DFT results

| Formula | System | Functional | Remark | Result |
|---|---|---|---|---|
| a-Ta₂O₅ slab with 4.7 surface OH per nm² | MoO2Cl2 adsorbed on a full inhibitor layer of butylphosphonic acid (bound by BuPO3H2 + OH* → PC4H10O3* + H2O; 4.7 per nm²), lateral cell area 1.27 nm², under 10 Pa of gas | transition-state theory on optB88-vdW//r2SCAN+rVV10 | not checked against measurements; one patch of a glass that a learned potential made; the slab has a lower form; with estimated vibrations | lg θeq for molecular adsorption at 400 °C, with no reactions considered -8.7 |
| a-Si₃N₄ slab terminated by NH₂ (4.3 nm⁻²) and NH (4.3 nm⁻²) | bis(tert-butylimido)bis(dimethylamido)molybdenum adsorbed on a full inhibitor layer of acetylacetone (enol) (bound by Hacac + NH2* → C5H7O2* + NH3; 3.4 per nm²), less one molecule per cell,, lateral cell area 1.16 nm², under 10 Pa of gas | transition-state theory on r2SCAN+rVV10 | not checked against measurements; crowded by its periodic images; one patch of a glass that a learned potential made; the slab has a lower form; with estimated vibrations | lg θeq for molecular adsorption at 250 °C, with no reactions considered -8.1 |